DFT results

| Formula | Symmetry | Method | Result |
|---|---|---|---|
| LaCoN | P4$_{2}$/mmc, tetragonal | r²SCAN | density 7.05 g/cm³; cohesive energy 5.33 eV/atom; states at Fermi level 0.259 per eV per atom |
| KTaF$_{6}$ | P4$_{2}$/mcm, tetragonal | r²SCAN | density 4.14 g/cm³; energy above competing phases -42 meV/atom; cohesive energy 5.27 eV/atom |